First-principles data

## molybdenum ditelluride in Pa-3
r²SCAN+rVV10 results
remark: doubtful: it includes the strain energy of another functional's geometry
energy relative to the P21/m structure: 224.4 meV/atom

## MoAg in Pm-3m
PW91 results
remark: doubtful: it includes the strain energy of another functional's geometry
energy relative to the P21/m structure: 562.5 meV/atom